Within r²SCAN, an ordered alloy with As substituting for 1 of 32 Si atoms in silicon (Fd$\bar{3}$m) (neutral Si31As cell of symmetry I-43m) is found to have a mean lattice constant a (of the host's cell) of 5.440 Å and a volume change per As atom (from the pure host) of 0.0 Å³. Within RPBE, an ordered alloy with Si substituting for 1 of 8 N atoms in gallium(III) nitride (P6$_3$mc) (wurtzite structure, neutral Ga8N7Si cell of symmetry P3m1) is found to have a mean lattice constant a (of the host's cell) of 3.333 Å and a mean lattice constant c (of the host's cell) of 5.511 Å. An ordered alloy with Y substituting for 1 of 8 Al atoms in aluminum nitride (P6$_3$mc) (wurtzite structure, neutral Al7YN8 cell of symmetry P3m1) was studied in RPBE, where its mean lattice constant a (of the host's cell) equals 3.240 Å and its mean lattice constant c (of the host's cell) equals 5.141 Å.